TiZn2Al [P4/mmm] by RPA@r2SCAN -> ΔE_f -0.32 eV per atom
MgCd7SSe7 [P3m1] by PBEsol -> hole conductivity effective mass (directional harmonic mean) 0.252 m₀